Simulation summary

Q: What does HSE give for CdHg₆SeTeS₅ (Cm, #8)?
A: The heat of formation is -0.32 eV per atom.

Q: What does v2-sregTM give for a SrNiGa₃(100) slab (I4mm, #107) (d_slab = 10.7 Å) (remark: doubtful)?
A: The near-Fermi-level density of states (DOS, window half-width ≈ 0.2 eV) is 0.590 states/eV per atom.

Q: What does r²SCAN give for a LaPdBi₂(100) slab (P4/nmm, #129) (d_slab = 9.3 Å)?
A: The surface formation energy is 0.70 J m-2.

Q: What does r²SCAN give for MgPdCuO₄ (Imma, #74)?
A: The computed largest gap near EF is 0.330 eV and the computed HOMO-LUMO gap is 0.330 eV.

Task: estimate the r²SCAN result for a neutral Si-on-Ge antisite in GeSiO₄ (P4̄2₁m, #113) (24 atoms/cell).
Answer: mean radial shift ⟨Δr⟩ of the defect's first neighbours (negative if inward) -0.065 Å and maximum change in position of a host atom 0.082 Å

Task: estimate the GGA-PBEsol result for a cesium tribromide(112̄0) slab (R3̄m, #166) (d_slab = 16.0 Å).
Answer: ionization energy 6.17 eV

Q: What does mBEEF give for a Cu₂SiTe₃(010) slab (Cc, #9) (d_slab = 6.2 Å) (remark: doubtful: it includes the strain energy of another functional's geometry)?
A: The surface formation energy is 0.27 J m-2.

Q: What does GGA-PBEsol give for a Co-on-Pd substitution in PdTeI (P4₂/mmc, #131) (1 of 8 replaced)?
A: The ΔE_sub is 0.16 eV.

Q: What does r²SCAN give for a Ca₂Ir₂Ni(100) slab (Immm, #71) (d_slab = 8.7 Å)?
A: The mean nearest-neighbor separation is 2.637 Å, the film thickness measured between the outermost atomic centers is 6.936 Å and the minimum interatomic distance is 2.396 Å.

Task: estimate the HSE result for an Au₆CuSn₁₂(101̄1) slab (R3̄, #148) (d_slab = 7.7 Å).
Answer: E_vac − EF 4.22 eV

Task: estimate the r²SCAN result for a chromium(311) slab (Im3̄m, #229) (d_slab = 3.8 Å) (remark: doubtful).
Answer: net spin moment 0.53 Bohr magnetons per atom

Q: What does GGA-PBEsol give for a Cr₂CoGe(110) slab (F4̄3m, #216) (d_slab = 8.1 Å) (remark: doubtful)?
A: The E_vac − EF is 4.70 eV.